Simulation summary

## Li2Sb2Se3S (P1)
HSE results
remark: doubtful: it includes the strain energy of another functional's geometry
enthalpy of mixing ΔH_mix from the C2/c end members LiSbS₂ and LiSbSe₂: 3.078 meV atom⁻¹